Computed values

product complex of the gas-phase ligand exchange W((CH3)3CN)2(N(CH3)2)2 + BH3 → WH((CH3)3CN)2(N(CH3)2) + BH2N(CH3)2, spin multiplicity 1 | ωB97X-D3(BJ) | B-N distance (bond that the reaction forms): 1.58 Å | B-N Mayer bond order (bond that the reaction forms): 0.76
aqueous Ge–O bond hydrolysis in the SiGe oxide cluster model Ge(OH)F₂-OSiH₃, +3 explicit H2O, pure H2O, associative | ωB97M-V/SMD//B3LYP-D4 (remark: this method missed its lab check; no saddle was found, so a constrained structure stands in for it) | electronic energy of the first transition state relative to the separated reactants (Ge-O forms): -32.0 kJ/mol
ordered Ga₀.₈₇₅Al₀.₁₂₅As (No. 216), interstitial zinc atom (Znᵢ), ordered phase of the alloy | r2SCAN (remark: this charge state isn't settled) | Bader charge of the Zn atom (defect charge 0): 0.04 e
aqueous conversion of [Ga(C5H10NO2S)(H2O)4]²⁺ (octahedral, singlet, ligand bound by 1 amine N and 1 carboxyl O) to [Ga(C5H11NO2S)(OH)(H2O)4]²⁺ (octahedral, singlet, ligand bound by 1 carboxyl O, protonated at amine N), balanced by liquid water; ligand, in any protonation state: L-methioninate | ωB97M-V/SMD//B3LYP-D4 with 12 explicit outer waters and a learned potential's vibrations (remark: not checked against measurements; unsure by about 10 kJ/mol) | standard Gibbs energy change at 25 °C: 11.0 kJ/mol
zinc-blende GaAs (F-43m), Mn on Ga's site, charge -1, spin 5/2, about Td symmetry, nucleus: Mn with 4 As at 2.51 Å, part of the defect and with the most spin | HSE06 (remark: transition-metal guests' couplings missed their lab check; the orbital term is left out, and may be large) | principal ⁵⁵Mn hyperfine value (smallest in size): -67.5 MHz | principal ⁵⁵Mn hyperfine value (middle in size): -67.5 MHz | principal ⁵⁵Mn hyperfine value (largest in size): -67.5 MHz | core-polarization part of the isotropic ⁵⁵Mn hyperfine coupling: -224 MHz
Ge(111), with one Cl on each top Ge atom, recoil ejection of GeCl from the surface, kick along the outward normal to the group GeCl as a whole, which has 3 Ge-Ge bonds to the surface and whose Ge lies 2.16 Å below the highest atom, 1.25 nm² cell at 0 K | HSE06 on r2SCAN geometries (remark: the same calculation in r2SCAN missed its lab check on differences between elements' cohesive energies) | frozen-atom removal energy (to take neutral GeCl far away with every atom frozen): 4.82 eV
β-Si3N4(0001) with 6.0 NH2 and 6.0 NH per nm², reaction N-H* + N-Si(NH2)3* → (N)2Si(NH2)2* + NH3 (condensation; following N-H* + SiCl4 → N-SiCl3* + HCl and then N-SiCl3* + NH3 → N-SiCl2(NH2)* + HCl and then N-SiCl2(NH2)* + NH3 → N-SiCl(NH2)2* + HCl and then N-SiCl(NH2)2* + NH3 → N-Si(NH2)3* + HCl; the grafted Si is bonded to one NH of the surface), 1.50 nm² cell | r2SCAN+rVV10 (remark: charges from the smooth valence density) | Bader charge of the reacting H atom at the transition state: 0.53 e | Bader charge of the reacting Si atom at the transition state: 3.11 e
clean (001) surface of tetragonal, β-Mo₂N-structured W₂N, ordered monolayer of the carboxylic acid C9H18O2 (R-COOH → RCOO* + ½ H2, R = octyl), coverage 3.64 molecules nm⁻², 2 per surface cell | rev-vdW-DF2 (remark: not checked against measurements) | work function of the uncoated surface: 4.23 eV